Calculated properties

compound & case & method & remark & result \\
\hline
MFM capacitor at 0 V (ferroelectric: tetragonal P4mm BaTiO3 (001), both electrodes: Pt (001)) & 17 cation planes thick, ending in TiO2, fcc Pt strained to fit the film, abrupt single-domain model, with Sn in place of all the outermost cations at its top interface, polarized toward the top interface, reached by spontaneous reversal from the opposite polarity & HSE06 band edges on the r2SCAN+rVV10 line-up & this method missed its lab check & Schottky barrier for electrons Φ_Bn (P away from the contact) 0.87 eV; electron barrier height for polarization directed toward the interface 1.98 eV; p-type SBH (polarization away from the interface) 2.49 eV; hole Schottky barrier height with polarization pointing toward the interface 1.38 eV \\
hydroxylated α-Al2O3(1-102), with 4.1 terminal OH and 4.1 bridging OH per nm² & band of the umbrella of CH3 bonded to Si (3 modes per cell) at the reacting site after the step O-H* + SiMe3(NMe2) → O-SiMe3* + HNMe2, 1.2 nm² cell & r2SCAN+rVV10 & not checked against measurements; the product may have lower forms & infrared intensity I_⊥ (per cell, field perpendicular to the surface plane) 19 km/mol \\
pristine (10-10)-oriented slab of wurtzite-phase ZnO & C atom (in CH3; bonded to 3 H, and to Zn of the surface; one of 2 alike) of the adsorbed product of the step AlMe2* → AlMe* + Me* (earlier: AlMe3 monomer dissociates at its bond to Me), at a coverage of 0.75/nm² & r2SCAN on r2SCAN+rVV10 geometries & the product may have lower forms & ground-state q_Bader(C) -0.38 e; final-state Bader charge of C, including the core-hole charge -1.17 e; adsorbate's uptake of Bader electrons in response to core ionisation (overstates the charge transfer) 0.41; spread of initial-state C 1s binding-energy shifts over like sites (maximum minus minimum) 0.18 eV \\
amorphous gallium zinc oxide with an atomic Ga:Zn ratio of 5:1 & O atom (bonded to 3 Ga; 2.73 Å from the defect) at an O vacancy holding one H (charge +1; as H on metal; the missing O was bonded to 3 Ga; nearest metals Ga at 1.6 Å, Ga at 1.9 Å, Ga at 3.0 Å, Ga at 3.2 Å and Ga at 3.6 Å) & HSE06 on r2SCAN geometries & such values missed their lab check; a learned potential made the glass; includes a lasting rearrangement of the glass & oxygen-17 quadrupolar coupling C_Q 6.29 MHz \\
the reactant complex of the gas-phase protolysis MoO2(acac)2 + CH3OH → MoO2(CH3O)(acac) + Hacac & singlet; Hacac: acetylacetone (enol), acac: acetylacetonate & ωB97M-V//ωB97X-D3(BJ) & not checked against measurements & relative enthalpy ΔH at 298 K (isolated reactants taken as zero) -35.2 kJ/mol \\
Si2Cl6 adsorbed on α-cristobalite SiO2(101) with 4.9 F per nm² & molecular adsorption, coverage 0.61 nm⁻² & r2SCAN+rVV10 & - & energy cost of deforming the surface to its adsorbed geometry 0.00 eV; adsorbate deformation energy 0.08 eV; adsorbate-surface interaction energy relative to the deformed fragments -0.57 eV; change in nonlocal dispersion energy on adsorption -0.39 eV \\
bare cubic TaN(100), distorted & surface N atom (bonded to 5 Ta, and to Mo of the adsorbate; 0.6 Å below the adsorbate-free surface's top heavy atom) beside intact adsorbed MoOCl4, coverage 0.65 per nm² & PBEsol ΔSCF on r2SCAN+rVV10 geometries & its lab check passed, but had no case like this; the thin slab distorts; the surface is metastable, as it has a lower form; partly dissociated, with a bond stretched by over 18%; the slab is probably too thin, so it may be 0.4 eV off; at best metastable, as a reacted form is lower & N 1s BE (vs. E_F, one-point calibration to experiment) 398.14 eV; N 1s chemical shift referenced to the substrate's own N 1s line -0.50 eV \\
In substituting for Si near the a-SiO2/a-InGaZnO4 interface & at a depth of 0.2 Å in amorphous SiO2 from interface 1, 4-fold coordinated by O & HSE & one site in one model; this method missed its lab check; includes rebonding & vertical charge transition level above the VBM of amorphous InGaZnO4 (charge 0 → -1) 2.86 eV; energy gained by relaxing the defect in charge state -1 from the geometry of charge state 0 1.74 eV; offset ΔQ of the potential energy minima in the configuration coordinate diagram, 0/-1 5.3 amu^½ Å \\